At the r2SCAN-D4//ωB97X-D3(BJ) level, gaseous W(PF3) (name: (trifluorophosphine)tungsten) (remark: the singlet is spin-contaminated, so the true gap may differ much; a ground state's spin is unsure) shows a ΔE(quintet → singlet) excluding zero-point energy of 0.45 eV.
According to ωB97X-D3(BJ), gaseous GaMe (name: methylgallium) has a Hirshfeld charge on Ga of 0.23 e and a charge on the methyl ligand from Hirshfeld population analysis of -0.23 e.
According to r2SCAN+rVV10, adsorbed BCl3 on a bare β-Ga2O3 (010) surface (associative (non-dissociative) adsorption at 0.73 nm⁻²) (remark: the surface is metastable, as it has a lower form; at best metastable, as a reacted form is lower in r2SCAN+rVV10) has a deformation energy of the surface of 1.14 eV, an E_def(adsorbate) of 2.31 eV, an interaction term of the adsorption energy, with adsorbate and surface in their deformed geometries of -5.92 eV, a nonlocal correlation contribution to the adsorption energy (dispersion) of -0.44 eV, a change in zero-point vibrational energy on adsorption of 0.03 eV and a highest normal-mode wavenumber of the adsorbate in the harmonic approximation of 1105 cm^-1.
According to optB86b-vdW on r2SCAN geometries, Pt migration by the vacancy mechanism in ZrN in Fm-3m (on N's site, paired with a vacancy of N) (remark: the same calculation in r2SCAN missed its lab check) has an extrinsic diffusion activation energy (fixed vacancy concentration) of 3.46 eV.
According to DD-r2SCAN, H_i in baddeleyite-type HfO2 (net spin moment: 0 μB for charge +1, 1 μB for charge 0, metastable defect configuration for charge 0) (remark: one charge is never the lowest (negative U); such values missed their lab check) has a vertical absorption energy for exciting an electron from the defect at charge 0 to the conduction band of 1.71 eV.
At the RPBE//rev-vdW-DF2 level, the elementary step CHC(O)CHO* + O* → CHC(O)CO* + OH* on Cu(111) (remark: not checked against measurements) shows a reaction energy for separately adsorbed reactants and products of 0.05 eV.
According to ωB97M-V/SMD//B3LYP-D4, Si-O bond breaking by HF(aq) in SiO2 modeled as a Si(OH)3-OSiH3 cluster (with 3 extra explicit water molecules and 1 M etchant, via an associative route) (remark: this method missed its lab check; in ωB97M-V/SMD it lies below a neighboring minimum, so is no barrier from that side) has a TS2 free energy referenced to the free reactants (H-transfer step, T = 25 °C) of 40.1 kJ/mol and a free energy at 25 °C of the third activated complex (cleavage of the Si-O bond) with the separated reactants taken as zero of 37.5 kJ/mol.
According to rev-vdW-DF2, the sublimation Al2(NEt2)2H4(s) → Al2(NEt2)2H4(g) (molecular crystal, space group P21/c, Z = 2 in the primitive cell) (remark: this method missed its lab check on differences between like compounds; this functional's sublimation energies depend on the pseudopotentials) has a magnitude of the static lattice energy (vibrations neglected) of 97.4 kJ/mol, a ΔH_sub(298 K) of 93.5 kJ/mol, a rigid-molecule static sublimation energy (in-crystal molecular geometry) of 98.9 kJ/mol and a molecular relaxation energy (gas-phase minimum minus isolated molecule at its crystal geometry) of -1.5 kJ/mol.
At the HSE06-D3(BJ)//r2SCAN+rVV10 level, the reaction BCl3(g) → BCl2* + Cl* (dissociative adsorption) at two top atoms that surface each other across a trough (bare Si and bare Si) on otherwise H-covered Si(110) (1.25 nm² cell) (remark: not checked against measurements) shows a reaction energy relative to the separated reactants of -2.46 eV.
At the a collision-limit estimate on r2SCAN-D4//PBE0-D3(BJ) level, the gas-phase reaction Mg(allyl)2 → Mg(allyl) + allyl (remark: not checked against measurements) shows an upper-bound log10 k(p→∞) at 200 °C, with k in s⁻¹ of -3.0, an upper-bound log10 k(p→∞) at 300 °C, with k in s⁻¹ of 0.8 and an upper-bound log10 k(p→∞) at 400 °C, with k in s⁻¹ of 3.5.
At the ωB97M-V/SMD//B3LYP-D4 level, the splitting of GeH3-OH at its Ge-O bond by HF with water as the solvent (with 3 extra explicit water molecules and 1 M etchant, via an associative route) (remark: this method missed its lab check; no saddle was found, so a constrained structure stands in for it) shows a ΔE(TS3, Ge–O cleavage) relative to isolated reactants of -27.4 kJ/mol.
According to binary-encounter-Bethe (BEB) theory on Hartree-Fock orbitals with an ωB97M-V threshold, gaseous YCl2 (name: yttrium dichloride) (remark: not checked against measurements; Hartree-Fock's electronic state may differ from DFT's) has a total electron-impact ionization cross section at 50 eV of 10.9 Å², a total electron-impact ionization cross section at 70 eV of 11.0 Å², a total electron-impact ionization cross section at 100 eV of 10.4 Å², a total electron-impact ionization cross section at 200 eV of 7.92 Å², a total electron-impact ionization cross section at 500 eV of 4.51 Å² and a total electron-impact ionization cross section at 1000 eV of 2.70 Å².
According to HSE06 on r2SCAN geometries, the O atom (of those within 4 Å) whose 1s level changes most at an O vacancy holding one H (charge -1; with two electrons trapped on metals) in amorphous InGaZnO4 (a-InGaZnO4) (remark: such values missed their lab check; a learned potential made the glass; some sites may ionize in a larger cell; some sites aren't minima in HSE06; some sites include a lasting rearrangement of the glass; most sites are probably less stable than at charge +1) has a site-averaged magnitude of C_Q for ¹⁷O coordinated to 2 In and 1 Ga (8 sites) of 4.59 MHz, a size of the quadrupole coupling C_Q of ¹⁷O (mean over the 5 sites where it's bonded to 2 In, 1 Ga and 1 Zn) of 3.08 MHz, a size of the quadrupole coupling C_Q of ¹⁷O (mean over the 3 sites where it's bonded to 1 In, 1 Ga and 1 Zn) of 4.91 MHz and a site-averaged magnitude of C_Q for ¹⁷O coordinated to 1 In and 3 Zn (5 sites) of 3.19 MHz.
According to HSE06 on r2SCAN+rVV10 geometries, tetragonal (P42/nmc) HfO2 with V on 6.25% of the cation sites and N on 3.12% of the anion sites (stress-free, one quasi-random Hf30V2O62N2 cell) (remark: not checked against measurements) has a calculated VBM–CBM gap (counting any defect levels) of 4.10 eV.
At the harmonic transition-state theory on RPBE//rev-vdW-DF2 level, the reaction Co(iPr-amd)* + H* → Co* + HiPr-amd* on Al/Co-terminated CoAl(110) (HiPr-amd: N,N'-diisopropylacetamidine, iPr-amd: N,N'-diisopropylacetamidinate) (remark: may include the slab's own magnetism; the program warned about an electronic state; the saddle is only one stage's, and another may be higher; DFT didn't follow the whole path) shows a base-10 logarithm of the per-site reverse rate constant in s⁻¹ at 300 °C and unit coverages of 12.2.
At the harmonic transition-state theory on rev-vdW-DF2 level, the elementary step Al(CH3)2Cl* + CuCl* → Al(CH3)2Cl2* + Cu* on Al-terminated θ-CuAl2(001) (remark: this method missed its lab check on barriers; the surface itself rearranges; further bonds break past the saddle) shows a base-10 logarithm of the per-site reverse rate constant in s⁻¹ at 300 °C and unit coverages of 7.6.
At the ωB97M-V//ωB97X-D3(BJ) level, gaseous RuBr4 (name: ruthenium tetrabromide) shows an energy change on structural relaxation of the cation after vertical ionization of -0.04 eV.
At the PBEsol level, antisite disorder in WSi2 in I4/mmm (long-range order parameter 0.50, where 1 is ordered and 0 random) (remark: the lattice partly rebuilt itself on relaxing; a cell changed shape, which a film might not allow) shows a typical W–W nearest-neighbor distance of 2.84 angstrom, a typical separation of W from its nearest Si neighbour of 2.49 angstrom and a typical Si–Si nearest-neighbor distance of 2.49 angstrom.
At the PBEsol level, w-Ga0.75Sc0.25N:B with B at 2.08% of cation sites (σ = 0, Ga35Sc12BN48 SQS (one configuration), homogeneous P reversal, wurtzite → h-BN-like → inverted wurtzite) (remark: the same calculation in r2SCAN+rVV10 missed its lab check; real films switch at far lower fields) shows an intrinsic coercive field from the maximum slope of the switching path, forward of 23.2 MV/cm and an intrinsic E_c from the steepest slope of the path (backward) of 23.1 MV/cm.
According to optB88-vdW//rev-vdW-DF2, CH3F adsorbed on Ni-terminated δ-Ni2Si(100) (axes b < a < c) (remark: the same calculation in rev-vdW-DF2 missed its lab check) has an adsorbate binding energy (negative = attractive) of -0.42 eV and a formation energy relative to CH4(g), HF(g) and H2(g) of 0.66 eV.
According to CCSD(T)//PBE0-D3(BJ), the gas-phase reaction PPhCl2 → PCl2 + Ph (remark: not checked against measurements) has an enthalpy of bond dissociation at 298 K of 334.1 kJ/mol.
According to transition-state theory on rev-vdW-DF2//r2SCAN+rVV10, the reaction [C2H6N]* + MoO2Cl2 → Cl* + [C2H6N]MoO2Cl at a full inhibitor layer of (dimethylamino)trimethylsilane (bound by SiMe3(NMe2) → SiC3H9* + C2H6N*; 0.7 per nm²) on dried amorphous SiO2, with strained, exposed Si and 1.4 free OH per nm² (1.45 nm² cell, gas at 10 Pa) (remark: not checked against measurements; one patch of a glass that a learned potential made; the slab has a lower form; with estimated vibrations) has a log10 of the rate constant from the adsorbed state in s⁻¹ at 400 °C of -3.0.
At the HSE06 level, Ga_W in tungstenite (WS2) in P6_3/mmc (chemical potentials referenced to the elemental phases) (remark: a hybrid suits this metal reservoir poorly; not checked against measurements) shows an E_f(q = -2, E_F = E_VBM) of 6.27 eV.
According to RPBE//rev-vdW-DF2, the reaction Ru(PF3)5* → Ru(PF3)4* + PF3* on Ru(0001) precovered with 2.5 I per nm² (1.59 nm² cell) (remark: the layer has a lower arrangement that the search missed; the search may have missed a lower arrangement of the layer; the saddle is mainly another motion than the bond's breaking; a reactant or product has no intact minimum; further bonds break past the saddle; the reactant is unbound in this method, so this means little) has an energy barrier for the surface reaction from the adsorbed initial state of 1.72 eV.
According to r2SCAN+rVV10, rutile TiO2 with 2 Ga_Ti and 1 V_O per 8-f.u. cell (most energetically favorable configuration examined, (101) film epitaxially constrained to the MoO2 lattice, symmetry P1) (remark: not checked against measurements; for one orientation of the dopants) has a Ti-site ECoN of 5.2, a maximum Ti displacement from the ideal position of 0.33 angstrom and a maximum O displacement from the ideal position of 0.24 angstrom.
At the r2SCAN-D4//ωB97X-D3(BJ) level, the gas-phase insertion reaction of SiF2 with TaF5 giving Ta(SiF3)F4 (remark: the same calculation in ωB97M-V missed its lab check on transition metals' reaction enthalpies) shows an enthalpy change from reactants to products at 298 K of -108.7 kJ/mol.
At the r2SCAN+rVV10 level, tetragonal (P42/nmc) Hf0.5Zr0.5O2 with Al on 3.12% of the cation sites, Y on 3.12% of the cation sites and compensating vacancies on 1.56% of the O sites (stress-free, one quasi-random Hf15Zr15AlYO63 cell) (remark: the tetragonal cell is distorted, and is tetragonal only on average) shows an effective coordination of Y atoms of 7.8, a mean bond distance of Y to its bonded neighbours of 2.320 angstrom, an effective coordination of O atoms of 3.2 and a mean bond distance of O to its bonded neighbours of 2.127 angstrom.
According to PBE0-D3(BJ)//ωB97X-D3(BJ), the ligand-exchange pathway from Ir(CH2CHCH2)(CO)3 + SiH2Cl2 to IrCl(CO)3 + SiH2ClCH2CHCH2 in the gas phase (remark: not checked against measurements) has an enthalpy change from reactants to products at 298 K of 32.3 kJ/mol.
At the r2SCAN+rVV10 level, a freestanding (101)-oriented nonpolar Pbcn Hf0.5Zr0.5O2 thin film with a thickness of 3 cation layers (indexed with a = 4.9 Å, b = 5.7 Å, c = 5.2 Å, alternating Hf/Zr layers, no adsorbates) (remark: not checked against measurements; the film left that phase as it relaxed, and what it became depends on the search; the k-mesh can miss a band edge) shows an ionization energy of the surface with the higher vacuum level of 7.01 eV, a surface ionization potential on the side where the vacuum level lies lower of 6.98 eV, an EA (higher-vacuum-level surface) of 2.66 eV, an electron affinity relative to the lower of the film's two vacuum levels of 2.63 eV and a calculated VBM–CBM gap (counting any surface states) of 4.35 eV.
According to LAK on r2SCAN geometries, an O atom (bonded to 1 Ga and 2 Zn; 2.84 Å from the defect) at interstitial H (charge -1; as H on metal; nearest metals Zn at 1.6 Å, Zn at 1.7 Å, Zn at 2.9 Å, Ga at 3.0 Å and Zn at 3.2 Å) in non-crystalline Ga-Zn oxide of metal composition Ga:Zn = 1:2 (remark: such values missed their lab check; a learned potential made the glass; usually not the lowest form at this charge) has a ¹⁷O quadrupolar coupling constant C_Q of 4.33 MHz.
At the r2SCAN+rVV10 on rev-vdW-DF2 geometries level, an ordered monolayer of the carboxylic acid C3H6O2 (R-COOH → RCOO* + ½ H2, R = ethyl) on clean Co(0001) (2-molecule cell, 5.44 molecules/nm²) (remark: not checked against measurements; uncertain by about 0.2 μB) shows an adsorption-induced change in the spin magnetic moment of the ferromagnetic slab of 0.2 μB per molecule.
According to scalar-relativistic r2SCAN, the argon–osmium neutral-atom pair in isolation (for the lowest state found, signed by the polarity of the osmium end) has a net electric dipole at a pair distance of 0.3 Å of -3.99 D, a net electric dipole at a pair distance of 0.35 Å of -2.56 D, a net electric dipole at a pair distance of 0.4 Å of -2.10 D, a net electric dipole at a pair distance of 0.45 Å of -2.05 D, a net electric dipole at a pair distance of 0.5 Å of -1.88 D and a net electric dipole at a pair distance of 0.6 Å of -0.94 D.